Calculated properties

Within PBE0-D3(BJ)//ωB97X-D3(BJ), the gas-phase ion-pair formation e⁻ + AsH2(NEt2) → AsH(NEt2)⁺ + H⁻ + e⁻ (remark: not checked against measurements) is found to have a thermodynamic threshold (T = 0 K) of 8.72 eV.
the gas-phase dissociative ionization e⁻ + SnH2Et2 → SnHEt2⁺ + H + 2 e⁻ was studied in B2GP-PLYP-D3(BJ)//ωB97X-D3(BJ) (remark: not checked against measurements), where its thermodynamic threshold (T = 0 K) equals 9.61 eV.
the gas-phase dissociative ionization e⁻ + RhMeCl → RhCl + CH3⁺ + 2 e⁻ was studied in ωB97M-V//ωB97X-D3(BJ) (remark: not checked against measurements), where its thermodynamic threshold (T = 0 K) equals 11.79 eV.
the gas-phase dissociative electron attachment e⁻ + AcOtBu → OtBu⁻ + CH3CO (parent molecule: tert-butyl acetate) was studied in B2GP-PLYP-D3(BJ)//ωB97X-D3(BJ) (remark: not checked against measurements), where its thermodynamic threshold (T = 0 K) equals 2.34 eV.
Within r2SCAN-D4//ωB97X-D3(BJ), the gas-phase dissociative electron attachment e⁻ + Bi(vinyl)2 → Bi(vinyl) + C2H3⁻ (remark: not checked against measurements) is found to have a thermodynamic threshold (T = 0 K) of 1.58 eV.
dissociative electron capture by gaseous MoO2Cl(NH2) to form the MoO2Cl⁻ anion and neutral NH2 was studied in CCSD(T)//ωB97X-D3(BJ) (remark: not checked against measurements; some of this molecule's thresholds have a large triples correction; a ground state's spin is unsure), where its thermodynamic threshold (T = 0 K) equals 1.52 eV.
the appearance of O⁺ from gaseous FNO under electron impact (co-products: NF + 2 e⁻) was studied in CCSD(T)//ωB97X-D3(BJ) (remark: not checked against measurements), where its thermodynamic threshold (T = 0 K) equals 19.23 eV.
the gas-phase dissociative ionization e⁻ + ZnF(acac) → Zn(acac)⁺ + F + 2 e⁻ (acac: acetylacetonato) was studied in r2SCAN-D4//ωB97X-D3(BJ) (remark: not checked against measurements), where its thermodynamic threshold (T = 0 K) equals 12.17 eV.
the gas-phase dissociative electron attachment e⁻ + In(O)H → InO + H⁻ was studied in r2SCAN-D4//ωB97X-D3(BJ) (remark: not checked against measurements), where its thermodynamic threshold (T = 0 K) equals 1.85 eV.
the gas-phase dissociative ionization e⁻ + HfF2Cl2 → HfF2Cl + Cl⁺ + 2 e⁻ was studied in ωB97M-V//ωB97X-D3(BJ) (remark: not checked against measurements), where its thermodynamic threshold (T = 0 K) equals 18.28 eV.
the appearance of I⁺ from gaseous ReI4 under electron impact (co-products: ReI3 + 2 e⁻) was studied in CCSD(T)//ωB97X-D3(BJ) (remark: not checked against measurements; includes a large, rough spin-orbit shift), where its thermodynamic threshold (T = 0 K) equals 12.31 eV.
the gas-phase ion-pair formation e⁻ + GeMe(NH2)3 → Ge(NH2)3⁺ + CH3⁻ + e⁻ was studied in B2GP-PLYP-D3(BJ)//ωB97X-D3(BJ) (remark: not checked against measurements), where its thermodynamic threshold (T = 0 K) equals 9.35 eV.
the gas-phase dissociative electron attachment e⁻ + IrCp(CO)(N2) → Ir(CO)(N2)⁻ + Cp was studied in B2GP-PLYP-D3(BJ)//ωB97X-D3(BJ) (remark: not checked against measurements), where its thermodynamic threshold (T = 0 K) equals 1.83 eV.
Within CCSD(T)//ωB97X-D3(BJ), dissociative ionization of gas-phase SiCl2BrI by electron impact to give SiClBrI⁺ + Cl + 2e⁻ (remark: not checked against measurements) is found to have a thermodynamic threshold (T = 0 K) of 11.97 eV.
the appearance of O⁺ from gaseous TaOCl under electron impact (co-products: TaCl + 2 e⁻) was studied in CCSD(T)//ωB97X-D3(BJ) (remark: not checked against measurements; a ground state's spin is unsure; lacks the spin-orbit correction), where its thermodynamic threshold (T = 0 K) equals 21.72 eV.
the gas-phase dissociative electron attachment e⁻ + IrMeCl3 → IrMeCl2⁻ + Cl was studied in B2GP-PLYP-D3(BJ)//ωB97X-D3(BJ) (remark: not checked against measurements), where its thermodynamic threshold (T = 0 K) equals -0.33 eV.